Formula  Case  Functional  Remark  Result
glassy SnO₂  one triplet O2 molecule, at one cell's bottleneck, in a ring of 6 Sn and 6 O atoms, centred 1.28 Å from the nearest atom of the undisturbed glass, closest contact O to O 2.15 Å  r²SCAN on r²SCAN+rVV10 geometries  not checked against measurements; a learned potential made the glass; bonds of the glass change; the search can miss sites where the gas takes an electron or reacts; a lower path may be missing; the top is approximate, as no saddle converged  barrier to permeation (highest point of the easiest path through the glass, relative to the free gas) 4.47 eV; barrier to diffusion (highest point of the easiest path through the glass, relative to the lowest site) 2.44 eV
glassy MgAl₂O₄  one Ar atom, at one cell's bottleneck, in a ring of 3 Al, 3 Mg and 6 O atoms, centred 1.5 Å from the nearest atom of the undisturbed glass, closest contact Ar to Mg 2.57 Å  r²SCAN+rVV10  not checked against measurements; a learned potential made the glass; bonds of the glass change  barrier to permeation (highest point of the easiest path through the glass, relative to the free gas) 4.15 eV; barrier to diffusion (highest point of the easiest path through the glass, relative to the lowest site) 2.76 eV; zero-point correction to the barrier to permeation 0.02 eV